Computed values

Compound	System	Method	Result
fourth transition state in the aqueous cleavage of the Ge-Si bond of GeHF2-SiH3 (a cluster model of SiGe) by F⁻	3 further explicit waters, etchant at 1 mol/L, associative path; at this point: 2 H transfers	ωB97M-V/SMD//B3LYP-D4	IAO-derived charge of the germanium center 1.62 e; IAO atomic charge on the departing Si atom -0.22 e
the third transition state in the aqueous cleavage of the Ge-Ge bond of Ge(GeH3)(SiH3)(OH)-GeH3 (a cluster model of SiGe) by OH⁻	3 further explicit waters, etchant at 1 mol/L, associative path; at this point: H transfer	ωB97M-V/SMD//B3LYP-D4	IAO-derived charge of the germanium center 0.86 e; IAO atomic charge on the departing Ge atom -0.05 e
the intermediate in the aqueous cleavage of the Ge-Ge bond of Ge(GeH3)3-GeH3 (a cluster model of germanium) by OH⁻	3 further explicit waters, etchant at 1 mol/L, direct path with no adduct; at this point: with the bond broken and a new group on the center	ωB97M-V/SMD//B3LYP-D4	IAO-derived charge of the germanium center 0.42 e; IAO atomic charge on the departing Ge atom -0.40 e; Ge-O WBO (newly formed bond) 0.71
the second intermediate in the aqueous cleavage of the Ge-Si bond of Ge(SiH3)(OH)2-SiH3 (a cluster model of SiGe) by HF2⁻	3 further explicit waters, etchant at 1 mol/L, associative path; at this point: with the bond broken and a new group on the center	ωB97M-V/SMD//B3LYP-D4	IAO-derived charge of the germanium center 1.35 e; IAO atomic charge on the departing Si atom -0.27 e; Ge-F WBO (newly formed bond) 0.61
third transition state in the aqueous cleavage of the Ge-Si bond of GeH(GeH3)2-SiH3 (a cluster model of SiGe) by F⁻	3 further explicit waters, etchant at 1 mol/L, direct path with no adduct; at this point: H transfer	ωB97M-V/SMD//B3LYP-D4	IAO-derived charge of the germanium center 0.58 e; IAO atomic charge on the departing Si atom -0.06 e
fourth transition state in the aqueous oxidation of the Ge-Ge bond of GeF3-GeH3 (a cluster model of germanium) by peracetic acid	3 further explicit waters, etchant at 1 mol/L, multistep oxidation; at this point: Ge-O forms, Ge-O breaks, O-O breaks and H transfer	ωB97M-V/SMD//B3LYP-D4	IAO-derived charge of the germanium center 1.10 e; IAO atomic charge on the departing Ge atom 0.79 e; Wiberg bond index of the forming Ge–O bond 0.34
second intermediate in the aqueous cleavage of the Ge-Si bond of Ge(OH)3-SiH3 (a cluster model of SiGe) by F⁻	3 further explicit waters, etchant at 1 mol/L, associative path; at this point: with the bond broken and a new group on the center	ωB97M-V/SMD//B3LYP-D4	IAO-derived charge of the germanium center 1.83 e; IAO atomic charge on the departing Si atom -0.25 e; Ge-F WBO (newly formed bond) 0.62
the third transition state in the aqueous cleavage of the Ge-Si bond of Ge(SiH3)(OH)2-SiH3 (a cluster model of SiGe) by NH2O⁻	3 further explicit waters, etchant at 1 mol/L, associative path; at this point: H transfer	ωB97M-V/SMD//B3LYP-D4	IAO-derived charge of the germanium center 1.27 e; IAO atomic charge on the departing Si atom -0.04 e
the second intermediate in the aqueous oxidation of the Ge-Si bond of Ge(SiH3)(OH)2-SiH3 (a cluster model of SiGe) by H2O2 with NH3	3 further explicit waters, etchant at 1 mol/L, its parts already together, multistep oxidation; at this point: with the bond broken and nothing in its place	ωB97M-V/SMD//B3LYP-D4	IAO-derived charge of the germanium center 0.36 e; IAO atomic charge on the departing Si atom 1.01 e
second intermediate in the aqueous cleavage of the Ge-Ge bond of Ge(GeH3)3-GeH3 (a cluster model of germanium) by water	3 further explicit waters, in pure water, direct path with no adduct; at this point: with the bond broken and a new group on the center	ωB97M-V/SMD//B3LYP-D4	IAO-derived charge of the germanium center 0.38 e; IAO atomic charge on the departing Ge atom -0.27 e; Ge-O WBO (newly formed bond) 0.58
third transition state in the aqueous cleavage of the Ge-Sn bond of GeF3-SnH3 (a cluster model of GeSn) by water	3 further explicit waters, in pure water, associative path; at this point: H transfer	ωB97M-V/SMD//B3LYP-D4	IAO-derived charge of the germanium center 1.89 e; IAO atomic charge on the departing Sn atom -0.01 e
the second intermediate in the aqueous oxidation of the Ge-Si bond of Ge(OH)3-SiH3 (a cluster model of SiGe) by HO2⁻	3 further explicit waters, etchant at 1 mol/L, multistep oxidation; at this point: with the bond broken and nothing in its place	ωB97M-V/SMD//B3LYP-D4	IAO-derived charge of the germanium center 0.79 e; IAO atomic charge on the departing Si atom 1.02 e
second intermediate in the aqueous cleavage of the Ge-Ge bond of Ge(GeH3)2F-GeH3 (a cluster model of germanium) by F⁻	3 further explicit waters, etchant at 1 mol/L, associative path; at this point: with the bond broken and a new group on the center	ωB97M-V/SMD//B3LYP-D4	IAO-derived charge of the germanium center 0.97 e; IAO atomic charge on the departing Ge atom -0.38 e; Ge-O WBO (newly formed bond) 0.17